Computed values

transition-state theory on optB88-vdW//r2SCAN+rVV10 run on amorphous HfO2 with 6.7 OH/nm², trimethylindium adsorbed on a full inhibitor layer of butanethiol (bound by BuSH + OH* → C4H9S* + H2O; 3.3 per nm²), less one molecule per cell,, 1.19 nm² supercell, gas pressure 10 Pa (remark: not checked against measurements; one patch of a glass that a learned potential made; with estimated vibrations) finished: log10 of the equilibrium fractional coverage by the intact molecule at 250 °C, ignoring reactions = -4.3
transition-state theory on r2SCAN+rVV10 run on bare (0001) face of ruthenium, bis(ethylcyclopentadienyl)ruthenium adsorbed on a full inhibitor layer of 1,3-diisopropylimidazol-2-ylidene (bound by IiPr → C9H15N2* + ½ H2; 1.9 per nm²), 1.57 nm² supercell, gas pressure 10 Pa (remark: not checked against measurements; with estimated vibrations) finished: log10 of the equilibrium fractional coverage by the intact molecule at 250 °C, ignoring reactions = -8.7
transition-state theory on HSE06-D3(BJ)//r2SCAN+rVV10 run on bare amorphous Al2O3, HfCl4 adsorbed on a full inhibitor layer of aniline (bound by aniline → C6H6N* + H*; 2.7 per nm²), 1.11 nm² cell, gas at 10 Pa (remark: not checked against measurements; one patch of a glass that a learned potential made; with estimated vibrations) finished: log10 of the equilibrium fractional coverage by the intact molecule at 250 °C, ignoring reactions = -1.0
transition-state theory on r2SCAN+rVV10 run on amorphous MoO3 with 4.1 OH per nm² (a model of molybdenum's native oxide), HfCl4 adsorbed on a full inhibitor layer of ethanol (bound by EtOH + OH* → C2H5O* + H2O; 3.4 per nm²), 1.46 nm² cell, gas at 10 Pa (remark: not checked against measurements; one patch of a glass that a learned potential made; with estimated vibrations) finished: log10 of the equilibrium fractional coverage by the intact molecule at 250 °C, ignoring reactions = 0.0
transition-state theory on r2SCAN+rVV10 run on NH2/NH-terminated amorphous Si3N4 (4.3 NH2/nm², 4.3 NH/nm²), MoCl5 adsorbed on a full inhibitor layer of phenol (bound by phenol → C6H5O* + H*; 1.7 per nm²), 1.16 nm² supercell, gas pressure 10 Pa (remark: not checked against measurements; one patch of a glass that a learned potential made; the slab has a lower form; with estimated vibrations) finished: log10 of the equilibrium fractional coverage by the intact molecule at 400 °C, ignoring reactions = -3.5
transition-state theory on r2SCAN+rVV10 run on amorphous Si2N2O with 1.7 NH2, 3.4 OH and 3.4 NH per nm², methoxo(methyl)bis(methylcyclopentadienyl)hafnium adsorbed, 1.18 nm² cell, gas at 10 Pa (remark: not checked against measurements; one patch of a glass that a learned potential made; the slab has a lower form) finished: log10 of the equilibrium fractional coverage by the intact molecule at 250 °C, ignoring reactions = -4.9
transition-state theory on rev-vdW-DF2//r2SCAN+rVV10 run on bare (110) face of tungsten, H2O adsorbed on a full inhibitor layer of butyl(dimethylamino)dimethylsilane (bound by SiMe2(nBu)(NMe2) → SiC8H20N* + ½ H2; 2.0 per nm²), 1.48 nm² supercell, gas pressure 10 Pa (remark: r2SCAN+rVV10 missed its lab check on layers' densities and losses) finished: log10 of the equilibrium fractional coverage by the intact molecule at 250 °C, ignoring reactions = -10.2
transition-state theory on optB88-vdW//r2SCAN+rVV10 run on amorphous SiO2 with 4.1 OH/nm², dicobalt hexacarbonyl tert-butylacetylene adsorbed on a full inhibitor layer of (dimethylamino)trimethylsilane (bound by SiMe3(NMe2) + H* → SiC3H9* + C2H7N; 2.8 per nm²), 1.45 nm² supercell, gas pressure 10 Pa (remark: not checked against measurements; one patch of a glass that a learned potential made; the slab has a lower form; with estimated vibrations) finished: log10 of the equilibrium fractional coverage by the intact molecule at 250 °C, ignoring reactions = -7.2
transition-state theory on r2SCAN+rVV10 run on bare (111) face of copper, H2 adsorbed on a full inhibitor layer of isopropanol (bound by iPrOH → C3H7O* + ½ H2; 3.4 per nm²), 1.48 nm² supercell, gas pressure 10 Pa (remark: this method missed its lab check on layers' densities and losses) finished: log10 of the equilibrium fractional coverage by the intact molecule at 250 °C, ignoring reactions = -8.4
transition-state theory on optB88-vdW//r2SCAN+rVV10 run on clean TiN (100) facet, tris(methylcyclopentadienyl)yttrium adsorbed on a full inhibitor layer of aniline (bound by aniline → C6H6N* + ½ H2; 4.5 per nm²), 1.78 nm² supercell, gas pressure 10 Pa (remark: not checked against measurements; with estimated vibrations) finished: log10 of the equilibrium fractional coverage by the intact molecule at 250 °C, ignoring reactions = -7.9
transition-state theory on optB88-vdW//r2SCAN+rVV10 run on bare (110) face of molybdenum, (cyclopentadienyl)indium adsorbed on a full inhibitor layer of (dimethylamino)trimethylsilane (bound by SiMe3(NMe2) → SiC5H14N* + ½ H2; 2.0 per nm²), 1.54 nm² supercell, gas pressure 10 Pa (remark: not checked against measurements; it binds more strongly between the inhibitors; rates may be too high at low temperature; with estimated vibrations) finished: log10 of the equilibrium fractional coverage by the intact molecule at 250 °C, ignoring reactions = -8.0
transition-state theory on r2SCAN+rVV10 run on bare tetragonal W2N(001), of the β-Mo2N type, tricarbonyl(trimethylenemethane)ruthenium adsorbed, 1.46 nm² cell, gas at 10 Pa (remark: not checked against measurements; the adsorbed molecule has a nearly broken bond; the slab has a lower form) finished: log10 of the equilibrium fractional coverage by the intact molecule at 250 °C, ignoring reactions = 0.0
transition-state theory on ωB97M-V//r2SCAN+rVV10 run on hydroxylated m-ZrO2(-111) with 4.5 bridging OH/nm², H2O adsorbed on a full inhibitor layer of ethanol (bound by EtOH + OH* → C2H5O* + H2O; 4.5 per nm²), 1.33 nm² supercell, gas pressure 10 Pa (remark: r2SCAN+rVV10 missed its lab check on layers' densities and losses) finished: log10 of the equilibrium fractional coverage by the intact molecule at 250 °C, ignoring reactions = -1.1
transition-state theory on optB88-vdW//r2SCAN+rVV10 run on germanium (100) surface, 2×1 dimer reconstruction, with one hydrogen atom on each dimer atom, MoO2Cl2 adsorbed, 1.28 nm² supercell, gas pressure 10 Pa (remark: not checked against measurements) finished: log10 of the equilibrium fractional coverage by the intact molecule at 250 °C, ignoring reactions = -8.2